At the MACE-MPA-0 (machine-learned potential) level, ScTaNO (P$\bar{6}$m2) shows a formation energy of -2.11 eV/atom.

According to PBEsol, β-HfMo$_2$O$_8$ (C2/c) (ε$_{biax}$ = -1% in the (001) plane) has a computed band gap of 2.89 eV.